Pd<sub>2</sub>Sn<sub>2</sub>Se<sub>5</sub>S (#8) / rVV10 / volume 27 Å³/atom